Simulation summary

With DFT-PBE, we obtain for tetragonal CaZrO3 (No. 99) (remark: doubtful) a length of lattice vector c of 4.442 Å.

When unstrained MnSn2 (CuAl2 type (C16), I4/mcm) is measured, a = 6.65, c = 5.43 Å. With DFT-PBE, we obtain for tetragonal MnSn2 (No. 140) (under uniaxial strain of +0.5% in the [100] direction) a length of lattice vector c of 5.396 Å, a density ρ of 8.176 g/cc, an average distance from each atom to its closest neighbor of 2.779 Å, a shortest Sn–neighbor distance in the first coordination shell of 2.819 Å, a largest Sn–ligand distance in the first coordination shell of 3.513 Å and an average transverse strain of -0.066 %.

With rev-vdW-DF2, we obtain for LiSbO2 (P4mm) (remark: doubtful) a length of lattice vector c of 4.060 Å.

Calculations on tetragonal Hf2Ag (No. 139) (at 1.5 GPa) with DFT-PBEsol (remark: doubtful) yield a length of lattice vector c of 11.73 Å.

Calculations on hexagonal SnC (No. 194) with PBE+D3(BJ) (remark: doubtful) yield a length of lattice vector c of 8.021 Å.

Calculations on tetragonal Mg2Pb3Se5 (No. 139) (under uniaxial strain of +0.8% in the [100] direction) with DFT-PBE yield a length of lattice vector c of 29.40 Å, a density ρ of 6.551 g/cc, an average distance from each atom to its closest neighbor of 2.796 Å, a shortest Mg–neighbor distance in the first coordination shell of 2.635 Å, a largest Mg–ligand distance in the first coordination shell of 3.032 Å and an average transverse strain of -0.226 %.

With DFT-PBE, we obtain for tetragonal ZrSiO4 (No. 115) (remark: doubtful) a length of lattice vector c of 5.766 Å.

With DFT-PBE, we obtain for hexagonal TiSiO4 (No. 187) (under uniaxial strain of -0.5% in the [11-20] direction) a length of lattice vector c of 9.154 Å, a density ρ of 1.855 g/cc, an average distance from each atom to its closest neighbor of 1.673 Å, a shortest O–neighbor distance in the first coordination shell of 1.618 Å, a largest O–ligand distance in the first coordination shell of 1.816 Å and an average transverse strain of 0.193 %.